Hg$_{2}$Pb$_{2}$SeTe$_{3}$ in P-4m2
functional: evGW0@r²SCAN
computed minimum direct band gap: 1.319 eV

InGaO$_{3}$ in Cmcm
functional: hybrid DFT (HSE06)
computed minimum direct band gap: 2.934 eV
measured: InGaO3 (β-Ga2O3 type, C2/m): band gap = 3.3 eV (approximate)

C$_{14}$H$_{12}$F$_{4}$Br$_{2}$N$_{2}$ in P2$_{1}$/c
functional: GW (G0W0 from r²SCAN)
computed minimum direct band gap: 6.126 eV

C$_{13}$H$_{16}$Ru in P-1, at 6 GPa
functional: HSE06+D3(BJ)
remark: doubtful: the cell isn't fully relaxed
computed minimum direct band gap: 4.359 eV

B$_{2}$SbAs in Cm, +2% uniaxial strain along [100]
functional: DFT (r2SCAN)
computed minimum direct band gap: 0.665 eV

BiScBa$_{2}$O$_{6}$ in R-3
functional: WC
computed minimum direct band gap: 2.086 eV

GaCl3 in P-1, at 2 GPa
functional: DFT (LDA)
remark: doubtful
computed minimum direct band gap: 2.802 eV

Se2F in C2/m
functional: evGW0@r²SCAN
computed minimum direct band gap: 1.341 eV

Ga2Si2O7 in C2/m, -3.6% uniaxial strain along [001], other dimensions held
functional: hybrid DFT (HSE06)
computed minimum direct band gap: 5.918 eV

Rh2O3(III)-type In$_{2}$O$_{3}$
functional: GW (G0W0 from PBE)
computed minimum direct band gap: 1.962 eV
measured: In2O3 (Ia-3): band gap = 2.7 eV

InHg$_{2}$CuS$_{4}$ in Cm, -3.6% biaxial strain in the (100) plane, other dimensions held
functional: hybrid DFT (HSE06)
computed minimum direct band gap: 0.784 eV

GaSF in P3m1, at 1 GPa
functional: QSGW
computed minimum direct band gap: 6.178 eV

Zn$_{2}$CaO$_{3}$ in Immm, at 15 GPa
functional: DFT (r2SCAN)
computed minimum direct band gap: 2.890 eV

VS2H in R3m, +2% uniaxial strain along [1-100]
functional: B1WC
computed minimum direct band gap: 3.075 eV

Na$_{6}$Si$_{2}$O$_{7}$ in P2/c
functional: DD-r²SCANH
computed minimum direct band gap: 7.563 eV

C$_{11}$H$_{20}$N$_{2}$O$_{3}$ in P1
functional: r²SCAN+D3(BJ)
remark: doubtful: the cell isn't fully relaxed
computed minimum direct band gap: 5.301 eV

BaLi$_{2}$SiO$_{4}$ in I-42m, -2% biaxial strain in the (100) plane
functional: DFT (PBEsol)
computed minimum direct band gap: 4.820 eV

C$_{16}$H$_{11}$ClO in P1
functional: PBEsol+D3(BJ)
computed minimum direct band gap: 2.151 eV

Cd$_{5}$S$_{3}$Te$_{2}$ in Imm2
functional: TASK
computed minimum direct band gap: 1.580 eV

Cs2PbZn2S4 in C2/m, +1.6% biaxial strain in the (001) plane
functional: hybrid DFT (HSE06)
computed minimum direct band gap: 2.573 eV
median optical transition energy: 6.174 eV

Bi$_{2}$Sb$_{2}$Se$_{3}$Te$_{3}$ in R3m
functional: r²SCAN+rVV10
computed minimum direct band gap: 0.333 eV

SrCsP in P4/nmm, on the lattice of CsCaP
functional: DFT (PBEsol)
computed minimum direct band gap: 1.342 eV

Sb4TeSe3Cl4 in P3m1, on the lattice of Sb4TeSe3Br4
functional: HSE06+D3
computed minimum direct band gap: 1.791 eV
hole effective mass (harmonic mean over directions): 1.151 mₑ

In4Al2P5As in P3m1
functional: evGW@r²SCAN
computed minimum direct band gap: 1.683 eV